Relaxed structures from a DFT study of these cases:
- N on O's site with added H near the interface of amorphous HfO2 on amorphous InGaZn4O7
- N on O's site near the interface of amorphous HfO2 on amorphous InGaZn4O7

They can include metastable forms and reference structures, such as a clean host or a free molecule. Learned potentials proposed many of the starting structures, and made any amorphous part.

A periodic cell (Ga11HHf40In11NO156Zn44, charge +4), relaxed in r2SCAN:
264
Lattice="11 0 0 0 11 0 0 0 26.5684" pbc="T T T"
O 4.408 8.623 0.114
O 10.911 7.171 0.588
O 2.943 6.508 0.655
In 1.548 2.567 0.812
O 6.768 9.013 0.932
O 9.718 9.559 0.88
Zn 0.175 10.838 1.044
Zn 7.324 7.154 1.15
O 6.174 5.582 1.295
Zn 2.874 8.406 1.444
O 1.879 10.007 1.445
O 5.195 0.028 1.513
Zn 5.88 1.854 1.476
O 1.335 4.505 1.492
In 7.984 10.562 1.593
O 10.885 1.635 1.968
Zn 4.41 5.991 1.959
Zn 3.341 0.095 2.126
O 7.8 1.508 2.246
Zn 10.146 7.977 2.222
O 2.654 1.896 2.45
Zn 5.557 9.201 2.547
O 5.366 3.321 2.586
Ga 9.313 2.404 2.729
O 8.891 4.165 2.674
Zn 6.923 4.405 2.701
O 8.402 7.293 2.814
O 4.283 7.817 2.823
Zn 1.462 5.172 3.271
O 3.442 5.455 3.634
O 7.073 10.007 3.6
Zn 0.989 1.855 3.671
O 0.093 6.479 3.672
In 3.726 3.242 3.771
O 10.296 9.154 3.919
O 4.018 10.541 3.951
In 9.027 5.728 4.141
Zn 5.78 0.256 4.399
O 9.953 1.869 4.467
O 1.713 3.512 4.47
Ga 3.71 7.114 4.515
Zn 8.208 8.706 4.492
O 7.068 4.901 4.637
O 2.214 8.313 4.565
Zn 10.166 10.937 4.66
Ga 0.425 7.915 4.779
O 1.294 0.303 5.037
O 5.024 2.06 5.036
Ga 2.748 10.021 5.108
Zn 6.362 3.369 5.467
O 8.256 7.201 5.717
O 5.05 7.378 5.732
O 9.998 4.926 5.885
Zn 0.984 4.635 5.962
Zn 9.53 3.032 6.065
Zn 6.518 6.137 6.129
O 8.914 10.381 6.053
O 2.275 5.986 6.418
O 5.997 10.851 6.407
Ga 1.192 1.333 6.595
O 0.074 7.884 6.575
O 7.741 2.412 6.723
Zn 4.673 1.337 6.785
Zn 5.37 8.982 6.762
O 3.334 9.517 6.812
Ga 7.705 0.498 6.861
O 5.34 4.459 6.918
O 0.397 2.925 6.955
Zn 10.185 9.51 7.296
O 2.851 1.143 7.387
In 9.445 6.513 7.351
Zn 3.685 5.222 7.478
Zn 1.924 7.536 7.588
O 0.212 0.17 7.673
O 7.58 5.522 8.064
Ga 2.649 10.42 8.338
In 6.587 3.627 8.439
O 6.366 8.32 8.411
O 5.19 2.01 8.591
O 7.765 0.243 8.666
Zn 0.586 3.804 8.746
O 10.669 5.512 8.768
O 9.471 8.351 8.753
O 1.557 8.998 8.848
O 3.537 6.82 8.868
O 2.554 4.047 9.001
Zn 3.306 2.282 9.261
Ga 0.22 0.836 9.388
Zn 4.621 8.312 9.445
Zn 5.827 0.425 9.453
O 4.21 10.218 9.493
In 6.671 6.427 9.719
In 7.811 9.306 9.721
O 2.029 0.745 9.799
O 10.541 2.466 9.803
O 5.318 4.81 10.178
Zn 8.394 1.323 10.319
In 0.017 8.858 10.288
O 7.361 3.008 10.434
O 10.086 10.814 10.377
In 3.249 5.494 10.455
Ga 10.292 5.854 10.507
O 8.423 6.041 10.921
O 5.918 7.981 10.961
O 6.994 10.939 10.955
O 0.536 7.037 11.158
O 4.053 1.835 11.31
In 3.249 10.777 11.328
Zn 5.548 3.205 11.378
O 8.916 8.836 11.528
Zn 8.437 4.149 11.603
O 10.446 4.418 11.699
Zn 10.75 2.475 11.758
O 1.49 9.703 11.795
O 2.316 4.498 12.101
O 3.656 6.844 12.224
Zn 2.603 2.604 12.335
Zn 9.424 10.566 12.252
O 9.097 1.501 12.483
Zn 8.343 7.306 12.508
Zn 1.985 7.934 12.472
Zn 6.378 10.589 12.645
Ga 5.078 7.958 12.701
O 4.587 9.848 12.716
O 0.99 1.61 12.967
Zn 0.589 5.248 13.075
O 5.196 3.914 13.26
O 8.242 4.072 13.542
Zn 3.573 5.181 13.455
O 6.597 7.07 13.455
Zn 1.103 10.601 13.646
O 6.198 1.203 13.79
Zn 6.579 5.097 13.874
O 9.523 6.596 13.884
O 1.296 6.836 13.949
O 10.204 9.868 13.96
Ga 8.707 2.366 14.105
O 2.945 2.62 14.324
O 2.345 9.221 14.285
O 7.12 9.714 14.332
Zn 10.742 7.973 14.432
O 10.89 4.005 14.579
N 7.011 1.749 14.828
Hf 4.839 2.431 14.829
O 4.63 8.075 14.805
H 6.547 10.286 14.869
Hf 1.042 2.37 15.041
Zn 3.969 10.044 14.993
Hf 9.345 5.182 15.307
O 3.162 5.55 15.264
O 9.796 1.552 15.437
O 1.283 0.445 15.529
Hf 2.578 7.536 15.515
Hf 6.632 7.758 15.545
Hf 8.998 10.314 15.482
O 7.311 5.796 15.583
O 4.634 0.678 15.943
O 7.347 0.805 15.951
O 8.593 8.368 16.018
O 8.29 3.684 16.225
O 5.064 3.823 16.194
O 0.708 8.103 16.237
O 1.799 3.257 16.733
O 3.064 9.209 16.913
O 5.988 9.303 16.887
O 10.208 10.037 16.939
Hf 3.309 4.717 17.098
O 9.819 6.007 17.057
O 5.686 6.754 17.074
Hf 1.372 10.347 17.204
Hf 8.857 2.158 17.425
Hf 6.646 4.821 17.407
O 3.055 6.698 17.541
Hf 5.813 0.247 17.596
Hf 10.225 7.92 17.599
Hf 4.587 8.134 18.028
O 2.096 0.846 18.228
O 10.211 3.545 18.219
O 10.426 1.061 18.297
O 7.748 0.467 18.409
O 7.313 3.077 18.404
O 4.83 4.571 18.513
Hf 0.963 2.433 18.593
O 7.693 5.952 18.763
O 0.502 9.273 18.831
O 8.793 8.686 18.88
O 4.754 10.081 18.876
O 5.21 1.653 19.141
O 2.269 4.144 19.108
O 0.155 6.634 19.187
Hf 9.509 5.191 19.276
Hf 9.428 10.616 19.51
O 5.542 7.596 19.77
Hf 4.179 3.477 20.099
Hf 7.161 2.179 20.331
Hf 7.624 7.777 20.27
Hf 1.597 5.684 20.374
Hf 4.373 0.157 20.505
O 8.565 3.805 20.518
O 8.944 1.263 20.609
O 0.598 2.197 20.558
O 2.656 7.522 20.622
Hf 1.203 8.989 20.675
O 2.43 10.531 20.661
O 10.829 4.745 20.899
O 8.92 6.517 20.994
O 3.341 1.879 21.056
O 5.866 3.57 21.112
O 10.825 10.485 21.069
O 8.309 9.63 21.164
O 6.202 0.605 21.315
O 3.418 4.955 21.315
Hf 9.915 2.822 21.647
Hf 4.661 7.478 21.673
O 4.697 9.569 21.801
Hf 1.589 0.986 21.892
O 10.968 7.96 22.063
O 6.682 8.088 22.136
O 1.335 5.879 22.458
O 7.803 2.578 22.627
O 5.731 5.968 22.56
Hf 10.05 6.003 22.63
Hf 6.565 10.126 22.668
O 1.615 3.104 22.889
O 1.543 9.67 22.941
Hf 9.904 9.902 22.88
O 10.798 1.2 22.984
Hf 6.515 4.167 23.013
O 10.21 3.998 23.304
Hf 2.825 4.543 23.273
O 3.557 7.402 23.367
O 8.19 5.535 23.494
O 8.283 10.928 23.506
O 4.598 3.525 23.63
Hf 1.508 7.67 23.552
O 2.543 0.908 23.7
O 8.874 8.252 23.721
Hf 7.065 7.181 24.1
O 5.725 0.668 24.158
O 6.063 8.982 24.467
Hf 0.412 2.519 24.563
O 10.896 6.753 24.552
Hf 7.716 1.515 24.66
O 10.764 9.732 24.754
Hf 4.105 1.882 24.855
O 2.384 5.76 24.858
O 7.163 3.594 24.978
Zn 9.08 4.17 25.031
Hf 1.866 10.462 24.969
O 9.49 2.11 25.182
O 5.58 6.121 25.192
O 2.133 8.463 25.313
O 2.377 3.009 25.434
Hf 3.901 7.177 25.475
Hf 9.815 8.175 25.703
O 3.669 0.062 25.794
O 10.941 4.151 25.811
O 8.133 7.118 25.908
O 0.863 0.943 26.003
Hf 5.56 10.196 26.101
O 7.297 0.369 26.266
Zn 5.903 4.428 26.288
O 5.1 2.628 26.391
Hf 1.062 5.703 26.474

A periodic cell (Ga11Hf40In11NO156Zn44, charge +5), relaxed in HSE06:
263
Lattice="11 0 0 0 11 0 0 0 26.5684" pbc="T T T"
O 4.41 8.64 0.083
O 2.936 6.546 0.628
O 10.915 7.193 0.584
In 1.565 2.611 0.772
O 6.771 9.034 0.923
O 9.723 9.583 0.913
Zn 0.174 10.881 1.048
Zn 7.321 7.165 1.136
O 6.158 5.593 1.281
Zn 5.873 1.867 1.444
O 1.362 4.532 1.447
Zn 2.868 8.441 1.382
O 1.883 10.043 1.414
O 5.179 0.042 1.497
In 7.98 10.584 1.565
Zn 4.396 6.027 1.932
O 10.911 1.674 1.952
Zn 3.33 0.133 2.135
O 7.819 1.514 2.218
Zn 10.163 7.999 2.226
O 2.657 1.945 2.42
Zn 5.554 9.261 2.518
O 5.394 3.302 2.613
O 8.916 4.172 2.625
Ga 9.326 2.411 2.693
Zn 6.938 4.412 2.663
O 8.426 7.272 2.804
O 4.294 7.861 2.806
Zn 1.48 5.175 3.242
O 3.454 5.489 3.627
O 7.081 10.015 3.597
Zn 0.996 1.889 3.666
O 0.117 6.495 3.68
In 3.747 3.245 3.766
O 10.287 9.159 3.96
O 4.014 10.559 3.965
In 9.081 5.694 4.103
Zn 5.781 0.252 4.432
O 9.959 1.889 4.434
Ga 3.699 7.174 4.449
Zn 8.219 8.658 4.394
O 1.745 3.539 4.462
O 7.127 4.876 4.593
O 2.211 8.346 4.596
Zn 10.152 10.96 4.68
Ga 0.428 7.92 4.803
O 1.313 0.338 5.052
O 5.023 2.082 5.073
Ga 2.751 10.053 5.136
Zn 6.393 3.37 5.472
O 8.249 7.2 5.701
O 4.929 7.286 5.837
O 10.011 4.92 5.872
Zn 9.535 3.019 6.05
Zn 1.016 4.596 5.995
Zn 6.578 6.146 6.011
O 8.966 10.493 6.139
O 6.013 10.835 6.425
O 2.225 5.992 6.501
Ga 1.233 1.319 6.631
O 0.042 7.888 6.592
Zn 4.699 1.324 6.822
O 7.745 2.418 6.766
Zn 5.335 8.977 6.837
O 3.346 9.572 6.842
Ga 7.686 0.513 6.931
O 5.458 4.552 6.895
O 0.385 2.883 6.971
Zn 3.988 5.728 7.177
In 9.432 6.498 7.328
Zn 10.152 9.511 7.319
O 2.882 1.157 7.438
O 0.385 0.059 7.726
Zn 1.79 7.46 7.69
O 7.676 5.494 8.175
Ga 2.631 10.393 8.391
In 6.598 3.657 8.459
O 6.36 8.301 8.462
O 5.233 2.027 8.627
O 7.724 0.224 8.74
O 10.706 5.56 8.739
Zn 0.518 3.785 8.768
O 9.445 8.35 8.77
O 3.654 6.812 8.883
O 1.62 8.91 8.98
Zn 3.317 2.255 9.233
O 2.386 3.898 9.268
Ga 0.267 0.797 9.406
Zn 5.843 0.486 9.622
Zn 4.651 8.331 9.551
O 4.234 10.228 9.561
In 6.707 6.441 9.743
O 2.054 0.712 9.844
O 10.434 2.373 9.761
In 7.782 9.307 9.784
O 5.407 4.785 10.182
Zn 8.468 1.352 10.268
In 10.972 8.835 10.294
In 3.349 5.382 10.356
O 10.146 10.768 10.387
O 7.401 3 10.479
Ga 10.258 5.886 10.456
O 8.434 6.072 10.965
O 6.051 8.033 11.03
O 7.067 10.969 11.113
O 0.507 7.032 11.191
O 4.136 1.817 11.367
Zn 5.61 3.186 11.42
In 3.3 10.828 11.383
O 8.953 8.78 11.501
Zn 8.481 4.186 11.57
O 10.491 4.438 11.605
Zn 10.877 2.531 11.668
O 1.606 9.745 11.939
O 2.468 4.559 12.123
O 3.784 6.863 12.084
Zn 2.134 7.921 12.168
Zn 9.394 10.526 12.214
Zn 2.741 2.673 12.396
O 9.285 1.481 12.506
Zn 8.291 7.332 12.575
Ga 5.14 7.961 12.73
O 4.605 9.888 12.809
Zn 6.476 10.524 12.848
O 1.074 1.755 12.934
Zn 0.777 5.417 12.863
O 5.223 3.837 13.341
O 8.33 4.114 13.544
Zn 3.631 5.319 13.487
O 6.537 6.864 13.525
Zn 1.048 10.797 13.666
O 1.583 7.07 13.789
O 10.249 9.778 13.858
Ga 8.898 2.438 13.966
Zn 6.613 4.96 14.008
O 9.548 6.668 13.96
O 6.425 1.192 14.06
Zn 10.957 7.958 14.249
O 7.245 9.325 14.196
O 3.01 2.576 14.42
O 0.198 4.404 14.426
O 4.55 8.095 14.727
N 7.435 1.538 14.909
O 2.143 9.725 14.904
Zn 4.082 10.076 14.908
Hf 4.88 2.497 14.981
Hf 1.081 2.665 15.017
Hf 9.48 5.192 15.261
O 3.123 5.584 15.302
Hf 8.903 9.807 15.318
O 0.661 0.822 15.525
Hf 6.586 7.705 15.504
O 9.656 2.851 15.62
Hf 2.595 7.57 15.612
O 7.854 0.541 15.799
O 6.948 2.465 15.775
O 7.388 5.454 15.763
O 4.675 0.687 15.974
O 0.658 7.787 16.157
O 8.493 8.067 16.166
O 4.909 3.881 16.347
O 10.242 9.832 16.746
O 1.713 3.371 16.786
O 5.981 9.284 16.869
Hf 1.309 10.337 16.875
O 5.574 6.771 16.999
O 3.068 9.131 17.05
O 9.796 5.85 17.117
Hf 3.212 4.761 17.164
Hf 8.847 2.161 17.417
Hf 5.788 0.215 17.599
Hf 6.459 5.001 17.623
O 3.01 6.708 17.596
Hf 10.264 7.836 17.619
O 1.982 0.805 18.008
Hf 4.558 8.176 18.057
O 10.273 0.982 18.222
O 7.442 3.32 18.271
O 10.162 3.478 18.27
O 7.637 0.635 18.455
Hf 0.907 2.355 18.554
O 0.636 9.194 18.631
O 4.72 4.699 18.653
O 7.656 6.088 18.84
O 8.852 8.71 18.908
O 4.777 10.108 18.887
O 5.189 1.706 19.135
O 2.217 4.072 19.157
O 0.133 6.617 19.223
Hf 9.456 5.164 19.296
Hf 9.329 10.646 19.558
O 5.541 7.627 19.784
Hf 4.11 3.453 20.155
Hf 7.127 2.194 20.306
Hf 7.629 7.789 20.279
Hf 1.57 5.633 20.428
Hf 4.36 0.158 20.526
O 0.549 2.091 20.508
O 8.523 3.795 20.529
Hf 1.17 8.949 20.501
O 8.898 1.279 20.641
O 2.414 10.481 20.637
O 2.629 7.485 20.67
O 10.793 4.707 20.89
O 8.917 6.516 21.011
O 10.785 10.408 20.984
O 3.301 1.832 21.073
O 5.845 3.578 21.093
O 8.213 9.678 21.14
O 6.183 0.644 21.311
O 3.337 4.876 21.384
Hf 9.914 2.819 21.641
Hf 4.665 7.493 21.679
O 4.714 9.589 21.794
Hf 1.551 0.92 21.897
O 10.997 7.947 22.015
O 6.684 8.086 22.148
O 1.292 5.838 22.494
O 5.706 5.973 22.539
O 7.767 2.58 22.628
Hf 6.59 10.135 22.643
Hf 10.03 6.026 22.652
O 1.489 3.045 22.816
Hf 9.965 9.895 22.9
O 10.75 1.154 22.964
Hf 6.487 4.174 23.003
O 1.401 9.751 22.968
O 10.158 4.002 23.299
Hf 2.73 4.44 23.341
O 3.564 7.503 23.363
O 8.166 5.545 23.507
Hf 1.524 7.687 23.491
O 8.298 10.908 23.505
O 4.567 3.517 23.598
O 2.542 0.901 23.689
O 8.923 8.235 23.694
O 5.728 0.692 24.149
Hf 7.073 7.201 24.105
Hf 0.36 2.52 24.541
O 10.923 6.795 24.548
O 6.096 9.015 24.454
Hf 7.713 1.514 24.621
Hf 4.112 1.871 24.829
O 2.393 5.804 24.83
O 10.724 9.798 24.815
O 7.126 3.587 24.965
Zn 9.048 4.173 25.031
Hf 1.848 10.483 24.98
O 9.468 2.13 25.193
O 5.579 6.153 25.175
O 2.362 3.087 25.295
O 2.111 8.486 25.274
Hf 3.896 7.205 25.44
Hf 9.831 8.197 25.708
O 3.672 0.072 25.773
O 10.945 4.175 25.78
O 8.142 7.157 25.901
O 0.891 1.012 26.004
Hf 5.564 10.211 26.085
O 7.277 0.4 26.255
Zn 5.871 4.442 26.264
O 5.024 2.662 26.392
Hf 1.06 5.737 26.434

A periodic cell (Ga11Hf40In11NO156Zn44, charge +3), relaxed in HSE06:
263
Lattice="11 0 0 0 11 0 0 0 26.5684" pbc="T T T"
O 4.407 8.624 0.084
O 2.939 6.512 0.628
O 10.912 7.166 0.568
In 1.536 2.559 0.818
O 6.767 9.009 0.914
O 9.718 9.553 0.87
Zn 0.186 10.832 1.026
Zn 7.323 7.141 1.127
O 6.161 5.571 1.296
Zn 2.868 8.417 1.393
O 5.173 0.019 1.489
Zn 5.885 1.84 1.452
O 1.338 4.506 1.469
O 1.867 10.002 1.505
In 7.982 10.55 1.562
Zn 4.397 6.012 1.941
O 10.892 1.638 1.965
Zn 3.332 0.102 2.149
O 7.821 1.482 2.221
Zn 10.151 7.96 2.215
O 2.647 1.905 2.452
Zn 5.553 9.222 2.517
O 5.372 3.28 2.6
Ga 9.313 2.389 2.722
O 8.88 4.146 2.686
Zn 6.905 4.398 2.709
O 8.411 7.262 2.802
O 4.273 7.839 2.796
Zn 1.472 5.175 3.247
O 3.452 5.469 3.63
O 7.075 9.997 3.585
Zn 0.986 1.855 3.684
O 0.095 6.474 3.681
In 3.73 3.236 3.767
O 10.284 9.142 3.935
O 4.015 10.541 3.966
In 9.023 5.705 4.143
Zn 5.779 0.237 4.427
O 1.723 3.524 4.447
Zn 8.203 8.661 4.442
O 9.952 1.861 4.457
Ga 3.726 7.145 4.479
O 7.064 4.878 4.641
O 2.213 8.309 4.608
Zn 10.147 10.928 4.691
Ga 0.42 7.907 4.791
O 1.295 0.306 5.06
O 5.001 2.07 5.062
Ga 2.747 10.025 5.126
Zn 6.353 3.362 5.511
O 8.248 7.179 5.707
O 5.054 7.394 5.701
O 9.978 4.914 5.881
Zn 0.965 4.61 5.95
Zn 9.526 3.014 6.073
Zn 6.502 6.13 6.11
O 8.926 10.419 6.11
O 6.015 10.856 6.413
O 2.233 5.938 6.483
Ga 1.192 1.319 6.628
O 0.043 7.869 6.577
Zn 4.67 1.314 6.81
O 7.741 2.404 6.762
Zn 5.367 8.982 6.776
O 3.365 9.572 6.82
Ga 7.7 0.495 6.931
O 0.394 2.914 6.951
O 5.355 4.471 6.951
Zn 10.181 9.505 7.329
O 2.845 1.148 7.414
In 9.428 6.504 7.35
Zn 3.672 5.194 7.511
O 0.222 0.166 7.709
Zn 1.85 7.459 7.653
O 7.601 5.494 8.094
O 6.364 8.301 8.41
Ga 2.639 10.402 8.363
In 6.586 3.614 8.467
O 5.203 1.993 8.615
O 7.722 0.222 8.735
Zn 0.611 3.829 8.744
O 10.677 5.537 8.766
O 9.444 8.35 8.765
O 1.526 8.983 8.839
O 3.52 6.803 8.897
O 2.582 4.035 9.019
Zn 3.303 2.256 9.276
Ga 0.235 0.84 9.421
Zn 4.625 8.288 9.445
Zn 5.801 0.415 9.539
O 4.198 10.188 9.514
In 6.691 6.406 9.723
O 2.045 0.704 9.812
O 10.646 2.492 9.819
In 7.778 9.288 9.758
O 5.333 4.803 10.18
In 10.998 8.871 10.298
O 10.098 10.83 10.407
Zn 8.311 1.265 10.453
O 7.359 3.002 10.457
In 3.275 5.476 10.469
Ga 10.285 5.875 10.506
O 8.425 6.052 10.927
O 5.939 7.953 10.936
O 0.524 7.059 11.149
O 6.943 10.882 11.051
O 4.04 1.823 11.318
Zn 5.545 3.194 11.395
In 3.277 10.76 11.353
O 8.947 8.822 11.5
Zn 8.445 4.171 11.609
O 10.447 4.445 11.697
Zn 10.746 2.498 11.765
O 1.509 9.717 11.806
O 2.328 4.51 12.101
O 3.655 6.85 12.203
Zn 9.447 10.531 12.286
Zn 2.614 2.616 12.362
O 9.091 1.497 12.476
Zn 8.319 7.345 12.537
Zn 1.991 7.947 12.459
Ga 5.083 7.947 12.668
O 4.614 9.817 12.708
Zn 6.468 10.485 12.837
O 0.987 1.649 12.981
Zn 0.589 5.285 13.078
O 5.195 3.905 13.26
O 6.551 7.02 13.416
O 8.249 4.072 13.546
Zn 3.578 5.19 13.461
Zn 1.111 10.623 13.679
O 6.194 1.176 13.844
Zn 6.579 5.082 13.898
O 9.52 6.63 13.897
O 1.305 6.886 13.943
O 10.231 9.892 13.985
Ga 8.679 2.363 14.092
O 2.952 2.633 14.341
O 2.375 9.274 14.319
O 7.337 9.531 14.27
Zn 10.75 8.002 14.439
O 10.919 4.078 14.588
N 7.012 1.723 14.845
Hf 4.847 2.433 14.841
O 4.627 8.072 14.814
Hf 1.023 2.408 15.036
Zn 4.058 10.042 14.99
Hf 9.344 5.212 15.316
O 3.145 5.577 15.257
O 9.793 1.649 15.426
Hf 8.88 10.245 15.439
O 1.255 0.493 15.537
Hf 2.586 7.573 15.518
Hf 6.652 7.829 15.475
O 7.321 5.847 15.563
O 4.615 0.718 15.976
O 7.35 0.833 15.951
O 8.61 8.331 16.11
O 8.261 3.748 16.243
O 5.069 3.862 16.172
O 0.712 8.144 16.25
O 1.797 3.275 16.735
O 3.064 9.212 16.931
O 5.99 9.324 16.872
O 10.161 10.057 16.937
Hf 3.31 4.735 17.079
O 9.839 6.024 17.065
O 5.713 6.784 17.063
Hf 1.334 10.337 17.162
Hf 8.842 2.175 17.386
Hf 6.65 4.869 17.383
O 3.068 6.707 17.534
Hf 5.818 0.246 17.569
Hf 10.194 7.962 17.586
Hf 4.606 8.144 18.003
O 2.037 0.837 18.214
O 10.21 3.561 18.19
O 10.386 1.098 18.302
O 7.736 0.506 18.43
O 7.302 3.094 18.384
O 4.827 4.581 18.494
Hf 0.952 2.444 18.572
O 7.707 5.977 18.769
O 0.471 9.303 18.831
O 8.788 8.709 18.91
O 4.775 10.086 18.871
O 5.198 1.663 19.135
O 2.273 4.146 19.1
O 0.16 6.645 19.195
Hf 9.519 5.197 19.256
Hf 9.437 10.64 19.479
O 5.544 7.6 19.768
Hf 4.189 3.48 20.067
Hf 7.166 2.174 20.285
Hf 1.594 5.697 20.348
Hf 7.625 7.768 20.262
Hf 4.376 0.164 20.487
O 8.568 3.793 20.493
O 8.935 1.252 20.627
O 0.591 2.216 20.55
O 2.646 7.533 20.622
Hf 1.2 9.007 20.661
O 2.432 10.546 20.651
O 10.827 4.749 20.883
O 3.34 1.89 21.034
O 8.923 6.513 20.989
O 5.87 3.558 21.097
O 10.823 10.493 21.065
O 8.311 9.626 21.196
O 6.201 0.605 21.299
O 3.428 4.974 21.282
Hf 9.9 2.815 21.634
Hf 4.661 7.488 21.655
O 4.701 9.571 21.788
Hf 1.593 1.012 21.862
O 10.962 7.975 22.058
O 6.674 8.083 22.124
O 1.33 5.892 22.432
O 7.81 2.583 22.631
O 5.727 5.969 22.56
Hf 10.06 5.993 22.601
Hf 6.569 10.126 22.645
Hf 9.873 9.895 22.845
O 1.646 3.13 22.904
O 1.578 9.66 22.917
O 10.816 1.218 22.972
Hf 6.515 4.163 22.99
Hf 2.849 4.58 23.228
O 10.22 3.998 23.283
O 3.548 7.379 23.349
O 8.191 5.533 23.475
Hf 1.499 7.677 23.531
O 8.274 10.926 23.512
O 4.595 3.533 23.627
O 2.536 0.924 23.679
O 8.861 8.254 23.72
Hf 7.065 7.177 24.083
O 5.723 0.673 24.157
O 6.061 8.981 24.447
O 10.898 6.751 24.534
Hf 7.712 1.522 24.645
Hf 0.421 2.523 24.552
O 10.776 9.705 24.712
Hf 4.091 1.89 24.847
O 2.387 5.752 24.842
Hf 1.86 10.465 24.917
O 7.156 3.597 24.959
Zn 9.08 4.166 24.996
O 9.488 2.12 25.161
O 5.578 6.134 25.19
O 2.137 8.469 25.289
Hf 3.894 7.18 25.448
O 2.368 2.977 25.475
Hf 9.818 8.169 25.679
O 3.662 0.054 25.755
O 10.939 4.151 25.795
O 8.139 7.109 25.892
O 0.856 0.922 25.983
Hf 5.554 10.2 26.073
O 7.285 0.374 26.257
Zn 5.897 4.431 26.267
O 5.098 2.628 26.377
Hf 1.06 5.694 26.448
